Simulation summary

* CaMgMo2O8 [P2, no. 3]: MS2 (remark: doubtful: it includes the strain energy of another functional's geometry) excess enthalpy over a mechanical mixture of P2/c MgMoO4 and P2/c CaMoO4 40.52 meV/atom
* Ta2W3C5 [P-6m2, no. 187], neutral vacancy on the W sublattice (site 2 of 2), vs. pure elements, 40 atoms/cell: HSE (remark: doubtful: it includes the strain energy of another functional's geometry) defect formation enthalpy ΔH_f 6.8 eV
* 15R-carborundum [R3m, no. 160], Ru incorporated on the Si sublattice (site 2 of 5), substituted fraction x = 1/20: r²SCAN theoretical width of the largest electronic gap close to E_F 0.693 eV, theoretical occupied-unoccupied gap 0.693 eV [experiment: undoped SiC (15R, R3m): band gap 3.0 eV (indirect)]
* MnAu3(100) [I4/mmm, no. 139], 6.0 Å thick film: GGA-PBEsol DOS near E_F (about ±0.2 eV) 0.480 states/eV per atom, largest local magnetic moment (spin contribution) 4.231 μB
* ScNiZn4 [Pmma, no. 51], Hf incorporated on the Sc sublattice, substituted fraction x = 1/4: HSE energy of substitution 0.6 eV
* CaCuPtO4 [Imma, no. 74]: GGA-PBEsol E_onset (α = 10 μm⁻¹) 1.528 eV, reflectance (589 nm) 18.99 %, n(589 nm) 2.451, optical constant k at λ = 589 nm 0.438, n(193 nm) 1.936, optical constant k at λ = 193 nm 1.417
* CaMgY2(110) [P4/mmm, no. 123], 5.3 Å thick film: vdW-DF3-opt2 (remark: doubtful: it includes the strain energy of another functional's geometry) γ_surf 0.8 J m⁻²
* dipalladium silicide [P4/nmm, no. 129], neutral Pd on the Si site, supercell of 24 atoms: r²SCAN avg. 1NN radial relaxation around the defect (+ outward, − inward) 0.140 Å, maximum change in position of a host atom 0.354 Å